First-principles data

Compound	Symmetry	Case	Functional	Remark	Result	observed
ScInN2	Cm	-	WC	-	orientationally averaged effective hole mass (harmonic average) 0.553 m_0	-
Ge5Si3	P3m1, #156	-	DFT (PBEsol)	-	lowest optical-branch frequency at the BZ center (negative for an imaginary mode) 52.19 cm-1	-
ReNbS2Te2	P-6m2, #187	-	DFT (PBE)	-	computed band-gap energy 0.0 eV	-
Ge4Si5C5	Cm	-2.4% uniaxial strain along [100]	r2SCAN meta-GGA	-	D(E) averaged from about 0.4 eV below to about 0.4 eV above E_F 0.091 states/eV per atom; ΔE vs. the undeformed cell 5.731 meV/atom; uniaxial stress (tension positive) -5.614 GPa	-
NbScSe2Te2	P-6m2, #187	-	r2SCAN meta-GGA	-	D(E) averaged from about 0.2 eV below to about 0.2 eV above E_F 0.968 states/eV per atom	-
alpha-ferrous sulfate	-	-2.4% uniaxial strain parallel to [100]	DFT (PBE)	-	unit-cell parameter a 5.182 Å; cell length b 8.181 Å; lattice constant c 6.834 Å; crystal density 3.482 g/cm³; average nearest-neighbor distance 1.582 Å; smallest first-neighbour distance of oxygen 1.481 Å	unstrained FeSO4 (α, CrVO4 type, Cmcm): density 3.65 g/cm³ (powder, X-ray density)
SnGeN2	Ima2	-	PW91	-	electron effective mass m* 0.27 m_0	-
Ruddlesden-Popper Ba2SnO4	I4/mmm	-	DFT (PBE)	-	unit-cell parameter a 4.210 Å; lattice constant c 13.40 Å; crystal density 6.395 g/cm³; average nearest-neighbor distance 2.256 Å; smallest first-neighbour distance of tin 2.085 Å; d_max from Sn to its first coordination shell 2.105 Å	a = 4.14, c = 13.295 Å (K2MgF4 type); Ba2SnO4 (I4/mmm): density 6.4 g/cm³ (nanostructure, experimental, nanocrystalline powder, hydrostatic in toluene)
CGeSi4	P3m1	-	DFT (PBE)	-	average volume per atom 18 Å3/atom	-
L11 PtCu	-	-	DFT-LDA	-	D(E) averaged from about 0.2 eV below to about 0.2 eV above E_F 0.439 states/eV per atom; Fermi-surface average of v_F 7.207 10⁵ m/s	-
WSeTe	P63mc	+1% uniaxial strain along [11-20]	DFT-LDA	doubtful	electron effective mass m* 0.43 m_0	-
lanthanum zirconate pyrochlore	-	-	r2SCAN0	-	computed band-gap energy 6.7 eV	-